{"formula": "VMoNbS₆", "sg": "#8", "case": "biaxial ε∥ = +2%, (001) plane", "xc": "r2SCAN+D3(BJ)", "longest center-to-vertex distance in the Nb coordination polyhedron [angstrom]": 2.479, "ε⊥ (normal to the (001) plane) [%]": -0.809}
{"formula": "Nb₂Pd₃", "sg": "#71", "case": "-1.5% [010] uniaxial strain", "xc": "r²SCAN", "longest center-to-vertex distance in the Nb coordination polyhedron [angstrom]": 3.032, "average strain perpendicular to the loading direction [%]": 0.616}